Simulation summary

* Au3Al in I4/mcm: LDA D(E) averaged from about 0.4 eV below to about 0.4 eV above EF 0.256 states/eV per atom
* Na₂La₂AsCl₅ in I4/mmm: PBE0 theoretical band gap 1.20 eV
* Ta₂Mn₃Al in Cmmm, under biaxial strain of +2.4% in the (001) plane: SCAN+rVV10 magnetization M 0.31 μ_B/atom
* CoRuSb₂ in P2₁/m: PBEsol average volume per atom 17.2 A^3/atom
* Zr₃Rh₂PdAlIn₂ in Amm2, under biaxial strain of -1% in the (001) plane: PET-OMAD-S (machine-learned potential) ΔE vs. the undeformed cell 1.851 meV atom⁻¹, direction-averaged in-plane stress σip (positive for tension) -1.753 GPa
* TaSe₂ in P2₁/c: PBEsol heat of formation -0.62 eV/atom
* β-NaFeO2-type ZnGeN₂, uniaxial strain ε = +2% along [001]: RS-DDH theoretical smallest direct gap 3.103 eV; vs measured: unstrained ZnGeN2 (orthorhombic, Pna21): band gap = 3.3 eV (direct)
* KFeAlH₆ in P312: MACE-MPA-0 (machine-learned potential) average volume per atom 10.4 A^3/atom
* Ag2CuIn2 in C2/m: PBEsol D(E) averaged from about 0.2 eV below to about 0.2 eV above EF 0.285 states/eV per atom
* VWS₃Se in P3m1, external pressure of 6 GPa: r²SCAN+D3(BJ) lattice parameter a 3.152 angstrom, c-axis length 23.25 angstrom, density 6.805 g cm⁻³, mean nearest-neighbour (NN) spacing 2.377 angstrom, shortest center-to-vertex distance in the S coordination polyhedron 2.330 angstrom, longest S–neighbour distance in the first coordination sphere 2.384 angstrom
* ZrTeS₂ in Pm: HSE06+D3(BJ) (remark: doubtful) theoretical smallest direct gap 0.660 eV
* Ga₂SeTe₂ in Imm2, uniaxial strain ε = +1.5% along [100]: PBEsol (remark: doubtful) direction-averaged hole mass mh (harmonic mean) 0.280 m₀